Simulation summary

subsurface interstitial P under the Si-terminated C49-TiSi2(021) surface, axes a < c < b, 1.2 P atoms/nm², most stable site 2.37 to 4.73 Å deep | RPBE on rescaled rev-vdW-DF2 geometries (remark: the same calculation in rev-vdW-DF2 missed its lab check on pure metals; the real surface would probably be partly covered by its own adatoms; metastable, as a structure with a displaced host atom lies over 1 eV lower) | ΔE_abs for PH3(g) → P(abs) + 3/2 H2(g) (negative if exothermic): 4.63 eV | energy relative to adsorbed P: 5.55 eV
subsurface interstitial C under the ferromagnetic Ni(111) surface, 2.1 C atoms/nm², most stable site up to 2.15 Å deep | r2SCAN+rVV10 on rescaled rev-vdW-DF2 geometries (remark: the same calculation in rev-vdW-DF2 missed its lab check on pure metals) | E_abs (C reference: CH4(g) − 2 H2(g), exothermic if < 0): 1.98 eV | energy relative to adsorbed C: -0.37 eV
subsurface S interstitial in Al-terminated γ-TiAl(110), indices of the four-atom cell, 1.5 S atoms/nm², most stable site 2.15 to 5 Å deep | RPBE on rescaled rev-vdW-DF2 geometries (remark: the same calculation in rev-vdW-DF2 missed its lab check on pure metals; metastable, as a structure with a displaced host atom lies lower) | S absorption energy relative to H2S(g) − H2(g) (negative if exothermic): 1.11 eV | energy relative to adsorbed S: 2.91 eV
subsurface interstitial F under the Ni-terminated δ-Ni2Si(100) surface, axes b < a < c, 1.9 F atoms/nm², most stable site up to 2.15 Å deep | BEEF-vdW on rescaled rev-vdW-DF2 geometries (remark: the same calculation in rev-vdW-DF2 missed its lab check on pure metals; the clean slab may be magnetic) | energy change on inserting one F atom into the solid from gaseous HF with evolution of ½ H2 gas (negative if energy is released): 2.54 eV
hydrogen interstitial in the subsurface region of Cu(110), 1.8 H/nm², most stable site at a depth of 2.15–4.3 Å | r2SCAN+rVV10 on rescaled rev-vdW-DF2 geometries | dissolution energy of hydrogen (reference: 0.5 H2 gas, negative means exothermic): 0.45 eV
boron interstitial in the subsurface region of θ-CuAl2(001) (Al-terminated), 1.4 B/nm², most stable site at a depth of 2.15–5 Å | r2SCAN+rVV10 on rescaled rev-vdW-DF2 geometries (remark: the same calculation in rev-vdW-DF2 missed its lab check on pure metals) | ΔE_abs for BH3(g) → B(abs) + 3/2 H2(g) (negative if exothermic): 0.13 eV | energy relative to adsorbed B: 0.23 eV
atomic chlorine occupying a subsurface interstice of cobalt/silicon-terminated CoSi2(110), Cl: 1.2 at./nm², strongest-binding site ≤ 2.15 Å deep | r2SCAN+rVV10 on rescaled rev-vdW-DF2 geometries (remark: the same calculation in rev-vdW-DF2 missed its lab check on pure metals; metastable, as a structure with a displaced host atom lies over 1 eV lower) | energy change on inserting one Cl atom into the solid from gaseous HCl with evolution of ½ H2 gas (negative if energy is released): 5.93 eV | energy relative to adsorbed Cl: 7.09 eV
silicon interstitial in the subsurface region of Nb(110), 1.6 Si/nm², most stable site at a depth of 2.15–4.3 Å | RPBE on rescaled rev-vdW-DF2 geometries (remark: the same calculation in rev-vdW-DF2 missed its lab check on pure metals; metastable, as a structure with a displaced host atom lies lower) | absorption energy (Si taken from solid Si, negative if exothermic): 1.72 eV | energy relative to adsorbed Si: 2.18 eV
subsurface sulfur occupying an interstitial position in Al-terminated Al3Ta(110), 1.4 S/nm², most stable site at a depth of 2.15–5 Å | rev-vdW-DF2 (remark: this method missed its lab check on pure metals; metastable, as a structure with a displaced host atom lies over 1 eV lower) | S absorption energy relative to H2S(g) − H2(g) (negative if exothermic): 3.38 eV | energy relative to adsorbed S: 5.32 eV
subsurface nitrogen occupying an interstitial position in Si-terminated NbSi2(10-12), 1.0 N/nm², most stable site at a depth of 2.15–4.3 Å | rev-vdW-DF2 (remark: this method missed its lab check on pure metals) | ΔE_abs for NH3(g) → N(abs) + 3/2 H2(g) (negative if exothermic): 1.97 eV | energy relative to adsorbed N: 2.42 eV
subsurface chlorine occupying an interstitial position in Al-terminated Al3Ti(110), 1.4 Cl/nm², most stable site at a depth of 2.15–5 Å | rev-vdW-DF2 (remark: this method missed its lab check on pure metals; metastable, as a structure with a displaced host atom lies over 1 eV lower) | energy change on inserting one Cl atom into the solid from gaseous HCl with evolution of ½ H2 gas (negative if energy is released): 4.00 eV | energy relative to adsorbed Cl: 5.36 eV
atomic carbon occupying a subsurface interstice of the stepped Ru(10-15) facet, 1.0 C/nm², most stable site at a depth of 2.15–4.3 Å | RPBE on rescaled rev-vdW-DF2 geometries (remark: the same calculation in rev-vdW-DF2 missed its lab check on pure metals) | E_abs (C reference: CH4(g) − 2 H2(g), exothermic if < 0): 2.92 eV | energy relative to adsorbed C: 1.54 eV
subsurface interstitial H under the W(110) surface, 1.8 H atoms/nm², most stable site 2.15 to 4.3 Å deep | RPBE on rescaled rev-vdW-DF2 geometries | dissolution energy of hydrogen (reference: 0.5 H2 gas, negative means exothermic): 1.06 eV
subsurface interstitial C under the ferromagnetic Co(0001) surface, C: 2.1 at./nm², strongest-binding site ≤ 2.15 Å deep | rev-vdW-DF2 (remark: this method missed its lab check on pure metals) | E_abs (C reference: CH4(g) − 2 H2(g), exothermic if < 0): 1.94 eV | energy relative to adsorbed C: 0.04 eV
boron interstitial in the subsurface region of Rh(100), B: 1.7 at./nm², strongest-binding site ≤ 2.15 Å deep | rev-vdW-DF2 (remark: this method missed its lab check on pure metals) | ΔE_abs for BH3(g) → B(abs) + 3/2 H2(g) (negative if exothermic): -1.25 eV | energy relative to adsorbed B: 1.09 eV
atomic carbon occupying a subsurface interstice of silicon/titanium-terminated TiSi(210), axes b < c < a, 1.0 C atoms/nm², most stable site 2.15 to 4.3 Å deep | rev-vdW-DF2 (remark: this method missed its lab check on pure metals) | E_abs (C reference: CH4(g) − 2 H2(g), exothermic if < 0): 2.22 eV | energy relative to adsorbed C: 0.09 eV
subsurface oxygen occupying an interstitial position in Si-terminated PtSi(011), in the b < a < c setting, O surface density 1.3 atoms/nm², most stable site in the first 2.37 Å below the surface | BEEF-vdW on rescaled rev-vdW-DF2 geometries (remark: the same calculation in rev-vdW-DF2 missed its lab check on pure metals; metastable, as a structure with a displaced host atom lies lower) | O absorption energy relative to H2O(g) − H2(g) (negative if exothermic): 1.18 eV